DFT results

CaBe2Ge2 (P4/nmm), (100) surface, 6.0 Å film
functional: PBEsol+D3(BJ)
E_vac − EF: 4.19 eV

delafossite CuInO2 (R-3m), (10-10) surface, 4.8 Å film
functional: GGA-PBEsol
E_vac − EF: 5.48 eV

HfSnSe₄ (P2/m), 2D slab, 1 ML
functional: LDA
E_vac − EF: 6.02 eV

TiNbCu₂ (P2/m), (100) surface, 9.6 Å thick
functional: GGA-PBEsol
E_vac − EF: 3.89 eV

TiMo (Cmmm), (100) surface, 9.5 Å film
functional: optB86b-vdW
E_vac − EF: 3.89 eV

D023-ZrGa3 (I4/mmm), (100) surface, 6.0 Å film
functional: GGA-PBE
E_vac − EF: 4.03 eV

HfNiSi₄ (R3̄m), (112̄0) surface, 3.7 Å thick
functional: GGA-PBEsol
E_vac − EF: 4.34 eV

TaGa₂Al, film with its surfaces parallel to the (100) planes, ca. 8 Å thick
functional: GGA-PBEsol
E_vac − EF: 4.51 eV

TiCoSi4 (Amm2), (010) surface, 5.2 Å film
functional: r²SCAN
remark: doubtful: the cell's symmetry or starting geometry may have kept it from a lower structure
E_vac − EF: 4.51 eV

orthorhombic PtSi (Pnma), (001) surface, 11.9 Å film
functional: vdW-DF-cx
E_vac − EF: 4.73 eV
expt.: PtSi (Pnma): work function 5.4 eV (300 K)

TiSi (Cmmm), (010) surface, 10.5 Å thick
functional: GGA-PBE
E_vac − EF: 3.65 eV

NbWSi₄ (C2/m), (100) surface, 16.1 Å thick
functional: GGA-PBE
E_vac − EF: 4.27 eV

NbSnS₄, 2D slab
functional: GGA-PBE
E_vac − EF: 5.63 eV

BaCu₂As₂ (I4/mmm), (100) surface, 6.3 Å thick
functional: rev-vdW-DF2
E_vac − EF: 4.00 eV

TiNbC₂ (P4/mmm), (110) surface, 6.6 Å thick
functional: WC
E_vac − EF: 3.75 eV

Sr₂CuO₃ (Immm), (100) surface, 3.6 Å thick
functional: BLYP
E_vac − EF: 0.28 eV

ordered Hf₀.₅Zr₀.₅Se₂, neutral Vac_Hf in a sheet, simulation box of 24 atoms
functional: GGA-PBEsol
E_vac − EF: 5.82 eV

LiMoC₂ (R3̄m), (112̄0) surface, 7.7 Å thick
functional: GGA-PBEsol
E_vac − EF: 4.77 eV

L12 ScAl3 (Pm-3m), (111) surface, 7.1 Å film
functional: GGA-PBEsol
E_vac − EF: 4.28 eV

Pd₄S (P4̄2₁c), (100) surface, 10.1 Å thick
functional: r²SCAN
E_vac − EF: 4.83 eV

PtFe3, (111) film, about 8 Å thick
functional: r²SCAN
E_vac − EF: 5.01 eV

GaAl₅ (C2/m), (100) surface, 18.1 Å thick
functional: GGA-PBE
E_vac − EF: 4.42 eV

Ta₃WN₄ (Imm2), (100) surface, 5.8 Å thick
functional: r²SCAN
E_vac − EF: 4.57 eV

petříčekite (CuSe₂), (100) surface, 12.4 Å thick
functional: GGA-PBEsol
E_vac − EF: 5.01 eV